First-principles data

| Formula | Case | Functional | Remark | Core-level Cu 2p3/2 binding energy (from the Fermi level, calibrated to one measured line) [eV] | Core-level Cu 2p3/2 binding-energy shift (relative to the substrate's own line) [eV] |
|---|---|---|---|---|---|
| bare Cu(100) surface | surface Cu atom (bonded to 8 Cu, and to N of the adsorbate; 0.1 Å above the adsorbate-free surface's top heavy atom; one of 4 alike) beside the adsorbed product of the step N2H4 → NH2* + NH2* (N2H4 dissociates at its N-N bond), adsorbed at an areal density of 0.99/nm² | RPBE ΔSCF on r²SCAN+rVV10 geometries | the product may have lower forms | 932.42 | -0.39 |